Computed values

S₈SiSn₃, Sb(Sn) (site 2 of 2) in a sheet, 1 in 6; optB86b-vdW (remark: doubtful: it includes the strain energy of another functional's geometry); substitutional energy 0.96 eV
rhombohedral Sb2Te3 (R-3m), Cd substituting for Sb, 1 in 14; rev-vdW-DF2; substitutional energy -0.18 eV